We ran the study of doping limits (r2SCAN+rVV10, against HSE06's band edges) on Hg2CdSe3 (Cc) and found that its E<sub>CBM</sub> − E<sub>pin</sub> for n-type doping is -0.85 eV, its p-type dopability limit above the valence band edge is -0.04 eV and its lower of the n-type and p-type doping limits is -0.85 eV.